DFT results

r2SCAN predicts that trigonal C12Hf6KO6RbTi9 (P312) has a bulk modulus of 162 GPa.

HSE06 predicts that tetragonal LaOPZn (P4/nmm) has a theoretical least direct gap of 1.41 eV and a theoretical band gap with spin-orbit coupling of 1.37 eV. In experiments on LaOPZn (P4/nmm), the band gap is 1.5 eV (approximate).